First-principles data

brannerite cadmium metavanadate by r²SCAN (remark: without LO-TO splitting) → highest-frequency Γ mode without LO–TO splitting 918 cm⁻¹
TlNbO3 (space group Fd-3m) by r²SCAN (remark: without LO-TO splitting) → highest-frequency Γ mode without LO–TO splitting 833 cm⁻¹
HfHgF6 (space group I4/m) by r²SCAN (remark: without LO-TO splitting) → highest-frequency Γ mode without LO–TO splitting 642 cm⁻¹
TiPdSr2O6 (space group P63/mmc) by r²SCAN (remark: without LO-TO splitting) → highest-frequency Γ mode without LO–TO splitting 841 cm⁻¹
ordered CuAs1.5P0.5 (space group P-1) by r²SCAN (remark: without LO-TO splitting) → highest-frequency Γ mode without LO–TO splitting 361 cm⁻¹
tantalum oxyphosphate (TaO(PO4)) (space group P41) by r²SCAN (remark: without LO-TO splitting) → highest-frequency Γ mode without LO–TO splitting 1178 cm⁻¹
lanthanum oxyiodide (LaOI) (space group P4/nmm) by r2SCAN+rVV10 (remark: without LO-TO splitting) → highest-frequency Γ mode without LO–TO splitting 460 cm⁻¹
LaLiSe2 (space group I41/amd) by r2SCAN+rVV10 (remark: without LO-TO splitting) → highest-frequency Γ mode without LO–TO splitting 170 cm⁻¹
CaZnSe4C4N4 (space group I-4) by r²SCAN (remark: without LO-TO splitting) → highest-frequency Γ mode without LO–TO splitting 2171 cm⁻¹
CaC4O4 (space group C2/m) by r²SCAN (remark: without LO-TO splitting) → highest-frequency Γ mode without LO–TO splitting 1843 cm⁻¹
Er2BaSi3O10 (space group P21/m) by r²SCAN (remark: without LO-TO splitting) → highest-frequency Γ mode without LO–TO splitting 1070 cm⁻¹
V2BiSmO8 (space group I-4m2) by r²SCAN (remark: without LO-TO splitting) → highest-frequency Γ mode without LO–TO splitting 938 cm⁻¹
beryllium fluoride (BeF2) (space group P1) by r2SCAN+rVV10 (remark: without LO-TO splitting) → highest-frequency Γ mode without LO–TO splitting 956 cm⁻¹
Ti2HoNaO6 (space group Pmc21) by r²SCAN (remark: without LO-TO splitting) → highest-frequency Γ mode without LO–TO splitting 820 cm⁻¹
AgNaBr2 (space group Pmmn) by r²SCAN (remark: without LO-TO splitting) → highest-frequency Γ mode without LO–TO splitting 167 cm⁻¹
LiNa2PO4 (space group I-4) by r2SCAN+rVV10 (remark: without LO-TO splitting) → highest-frequency Γ mode without LO–TO splitting 1018 cm⁻¹